Calculated properties

r2SCAN run on Cd3BeS4 (space group I-42m), neutral S-site vacancy, S-rich limit finished: formation energy E_f = 2.63 eV
RPBE run on TmPtGa5 (space group P4/mmm), (112) surface finished: H adsorption energy (RPBE) = -0.13 eV